Calculated properties

Task: estimate the SCAN result for monoclinic Zr2Mo5CrN8 [P2/m] (at 9 GPa).
Answer: density of electronic states g(E) within roughly 0.4 eV on either side of the Fermi level 0.429 states/eV per atom

Task: estimate the PBE+D3(BJ) result for orthorhombic Mo3ReS8 [Imm2] (-1% biaxial strain in the (010) plane).
Answer: density of electronic states g(E) within roughly 0.4 eV on either side of the Fermi level 0.233 states/eV per atom, total energy per atom referenced to zero strain 2.634 meV/atom and mean biaxial stress (tension positive) -2.372 GPa

Task: estimate the GGA-PBE result for ZrFe6Ge6 [P6/mmm] (no spin) (remark: doubtful).
Answer: density of electronic states g(E) within roughly 0.4 eV on either side of the Fermi level 1.443 states/eV per atom

Q: What does PW91 give for monoclinic ordered MoSi0.5Ge1.5 [Pm] (at 15 GPa)?
A: The density of electronic states g(E) within roughly 0.4 eV on either side of the Fermi level is 0.127 states/eV per atom.

Q: What does r2SCAN meta-GGA give for HfZrTaN3 [P3m1] (at 20 GPa)?
A: The density of electronic states g(E) within roughly 0.4 eV on either side of the Fermi level is 0.328 states/eV per atom.

Task: estimate the revPBE result for Ni3Au2CuSn6 [P-3m1].
Answer: density of electronic states g(E) within roughly 0.4 eV on either side of the Fermi level 0.475 states/eV per atom

Q: What does TPSS give for trigonal B3N2P [P3m1]?
A: The density of electronic states g(E) within roughly 0.4 eV on either side of the Fermi level is 0.053 states/eV per atom.

Q: What does AM05 give for pyrite PdSe2 (at 3 GPa)?
A: The density of electronic states g(E) within roughly 0.4 eV on either side of the Fermi level is 0.550 states/eV per atom.

Task: estimate the GGA-PBE result for orthorhombic ZrVO4 [Pmc21] (no spin).
Answer: density of electronic states g(E) within roughly 0.4 eV on either side of the Fermi level 0.401 states/eV per atom

Task: estimate the GGA-PBE result for monoclinic TaWS4 [Cm] (+2.4% uniaxial strain along [100]) (remark: doubtful: the average over energy may be far from the value at the Fermi level itself, and can even change the other way).
Answer: density of electronic states g(E) within roughly 0.4 eV on either side of the Fermi level 0.316 states/eV per atom

Q: What does DFT-LDA give for simple hexagonal Sn?
A: The density of electronic states g(E) within roughly 0.4 eV on either side of the Fermi level is 0.490 states/eV per atom.

Task: estimate the AM05 result for C14 HfAl2 [P63/mmc] (remark: doubtful: the average over energy may be far from the value at the Fermi level itself, and can even change the other way).
Answer: density of electronic states g(E) within roughly 0.4 eV on either side of the Fermi level 0.361 states/eV per atom

Q: What does r2SCAN meta-GGA give for tetragonal ReMoO6 [P4/nmm] (-1.5% biaxial strain in the (001) plane)?
A: The density of electronic states g(E) within roughly 0.4 eV on either side of the Fermi level is 0.180 states/eV per atom and the mean biaxial stress (tension positive) is -7.667 GPa.

Task: estimate the GGA-PBEsol result for inverse spinel Fe3O4 (at 4 GPa).
Answer: density of electronic states g(E) within roughly 0.4 eV on either side of the Fermi level 0.500 states/eV per atom, spin polarization near the Fermi level -61.02 % and largest on-site spin moment 3.447 μ_B
Experimentally, Fe3O4 (Fd-3m) at ambient pressure has an ordered moment of 4 μB (powder, for Fe, 298 K, A (tetrahedral) site, room temperature uncertain).

Q: What does SCAN give for trigonal SbBN2 [P3m1]?
A: The density of electronic states g(E) within roughly 0.4 eV on either side of the Fermi level is 0.183 states/eV per atom.

Task: estimate the DFT-LDA result for WReS3Se [P3m1].
Answer: density of electronic states g(E) within roughly 0.4 eV on either side of the Fermi level 0.451 states/eV per atom and largest on-site spin moment 0.000 μ_B